Computed values

| compound | space group | functional | result |
|---|---|---|---|
| Mo3V4W4 | C2/m, #12 | r2SCAN | V 3d orbital occupancy per atom 3.9; band center ε_3d − E_F of occupied V states -1.58 eV; W 5d orbital occupancy per atom 5.0; band center ε_5d − E_F of occupied W states -2.58 eV; Mo 4d orbital occupancy per atom 5.3; band center ε_4d − E_F of occupied Mo states -2.51 eV |
| Bi2O2S | I4/mmm | r²SCAN shifted to the HSE06 gap + SOC | index of refraction at 589 nm for light polarized perpendicular to the c-axis 4.30; refractive index along the c axis at 589 nm 3.45 |
| AlRu3Y3 | Cmcm, #63 | r2SCAN | C_abs/V of a small sphere in water (400–700 nm) 14 μm²/μm³; C_abs/V of a small sphere in water (700–1350 nm) 4.1 μm²/μm³ |
| Au2Na | Fd-3m, #227 | r2SCAN | unscreened Drude plasma frequency ħω_p 5.81 eV; plasmonic quality factor −ε_1/ε_2 at 633 nm 1.8; percentage of solar radiation absorbed by an opaque slab 32 %; luminous transmittance T_lum for a 10 nm thin film 49 %; average interband ε₂ between 800 and 2500 nm 25 |
| Ir3RuSi4Th2 | P-4m2, #115 | r2SCAN | average interband ε₂ between 800 and 2500 nm 25 |
| La6Zn5Ga | Cmmm | r2SCAN | reflectivity for light of wavelength 450 nm 62 %; reflectivity for light of wavelength 550 nm 63 %; reflectivity for light of wavelength 633 nm 59 %; reflectivity for light of wavelength 650 nm 59 % |
| Ag4InSb | F-43m, #216 | r2SCAN | unscreened Drude plasma frequency ħω_p 5.54 eV; lowest plasmon energy 9.78 eV; plasmonic quality factor −ε_1/ε_2 at 633 nm 0.27; percentage of solar radiation absorbed by an opaque slab 28 %; luminous transmittance T_lum for a 10 nm thin film 18 %; average interband ε₂ between 800 and 2500 nm 49 |
| CsI4RbSr | I4mm, #107 | r²SCAN+rVV10 | cell volume per atom 53.2 Å³ per atom |